First-principles data

Calculations on negative charge carriers (e⁻) in rhombohedral sodium niobium oxide (R3c, No. 161) with HSE06 + SOC yield a maximum PF/τ at 300 K of 26 ×10¹⁰ W/(m K² s), a maximum PF/τ at 600 K of 65 ×10¹⁰ W/(m K² s) and a maximum PF/τ at 900 K of 98 ×10¹⁰ W/(m K² s).

Calculations on electrons in DyCuSn (P63mc) with r2SCAN + SOC (remark: The undoped crystal's own electrons and holes change the coefficient by 10 μV/K or more up to 10²¹ per cm³ at 300 K, up to 10²¹ at 600 K and up to 10²¹ at 900 K, and the second set's often at heavier doping and lower temperature too. Those values hang on the overlap, and on giving electrons and holes the same relaxation time. r2SCAN can close a real gap. In the DFT code and without spin-orbit coupling, HSE06 gives these bands no gap) yield a maximum PF/τ at 300 K of 1.9 ×10¹⁰ W/(m K² s), a maximum PF/τ at 600 K of 7.5 ×10¹⁰ W/(m K² s) and a maximum PF/τ at 900 K of 14 ×10¹⁰ W/(m K² s).